Compound; Space group; System; experiment; Functional; Remark; Result
FeNiB; Fmmm, #69; uniaxially strained by +1.5% along [001]; -; MACE-MPA-0 (machine-learned potential); -; "elastic strain energy 1.872 meV/atom; uniaxial stress (+ tensile, − compressive) 4.342 GPa"
Hf4Al3C6; P63/mmc, #194; -; -; r2SCAN meta-GGA; -; ΔE_f -0.86 eV atom⁻¹
sellaite (MgF2); -; uniaxially strained by -3% along [100]; unstrained MgF2 (P42/mnm): band gap 12.2 eV; PBE+D3; -; calculated band-gap energy 7.00 eV
ordered Sn0.5Ge0.25Si0.25; C2/m, #12; biaxially strained by +3% in the (100) plane; -; PW91; -; calculated band-gap energy 0.00 eV
ordered Na0.5Li0.5FeF3; Amm2, #38; uniaxially strained by -1% along [100]; -; DFT (PBEsol); -; "longest F bond length in the first coordination shell 2.269 Å; average lateral strain 0.317 %"
GaBP2; P3m1, #156; biaxially strained by +1.6% in the (0001) plane; -; DFT (PBEsol); -; lowest zone-center optical phonon frequency (negative if imaginary) 115.7 cm-1
HfGeSi2O8; P2221, #17; -; -; DFT (PBEsol); -; ΔE_f -2.63 eV atom⁻¹
PtSSe; -; isolated sheet; -; rev-vdW-DF2; -; lowest zone-center optical phonon frequency (negative if imaginary) 202.8 cm-1
Hf5Pt3Si8; Pm; -; -; PET-OMAD-S (machine-learned potential); without LO-TO splitting; highest optical phonon frequency at Γ 431 cm-1
ordered CoNiSi0.5Ge0.5; Pm, #6; -; -; r2SCAN meta-GGA; -; "DOS near E_F (about ±0.4 eV) 0.501 states/eV per atom; spin polarisation near the Fermi level -28.20 %; maximum local spin moment 1.319 μ_B"
Ti2IrCo2Al; Amm2; +1.5% biaxial strain in the (100) plane; -; r2SCAN meta-GGA; -; DOS near E_F (about ±0.2 eV) 0.640 states/eV per atom
ordered Zr0.25Hf0.75O2; C222, #21; -; -; DFT (PBE); -; conduction-band effective mass 0.65 m0
Ti2CrMoAl12; P4/mmm, #123; uniaxially strained by +0.75% along [100]; -; DFT (PBEsol); -; "DOS near E_F (about ±0.4 eV) 0.425 states/eV per atom; spin polarisation near the Fermi level 2.83 %; maximum local spin moment 1.704 μ_B; elastic strain energy 0.352 meV/atom; uniaxial stress (+ tensile, − compressive) 1.132 GPa"
Ga2ScN3; P3m1, #156; in the unit cell of Ga2AlN3; -; r2SCAN meta-GGA; -; calculated E_g (direct) 3.345 eV
TaW; Cmmm; +2% uniaxial strain along [010]; -; SevenNet-0 (machine-learned potential); -; mean atomic volume 17.2 Å^3/atom
InAlO3; P63/mmc; at 9 GPa; -; HSE06@PBE; -; calculated band-gap energy 4.09 eV
LaLuO3; P3m1, #156; -; -; DFT (PBE); -; mean atomic volume 14.9 Å^3/atom
In3Ga2N3As2; Imm2, #44; -; -; PET-OMat-S (machine-learned potential); -; ΔE_f 0.00 eV atom⁻¹
PbCdSSe; R3m, #160; -; -; vdW-DF-C09; -; calculated band-gap energy 0.73 eV
NbSi3C2Ge2; P3m1; at 4 GPa; -; DFT (PBEsol); -; calculated band-gap energy 0.00 eV
Ba2OsCdC6; Fm-3m, #225; -; -; MACE-MPA-0 (machine-learned potential); without LO-TO splitting; highest optical phonon frequency at Γ 699 cm-1
ordered Hf0.5Zr0.25Ti0.25O2; I-4, #82; +2.4% (100) biaxial strain, out-of-plane dimension fixed; -; r²SCAN+D3(BJ); doubtful; conduction-band effective mass 2.90 m0
Ti3V3C4; P3m1; -; -; MACE-MPA-0 (machine-learned potential); -; ΔE_f -0.51 eV atom⁻¹
Ga2Sb2Se3Te3; C2/m; -; -; AM05; -; DOS near E_F (about ±0.2 eV) 0.265 states/eV per atom